First-principles data

wurtzite aluminum nitride (space group P63mc), O_N | DFT-r2SCAN | defect's formation energy in mid-gap, under the growth that favours it -0.06 eV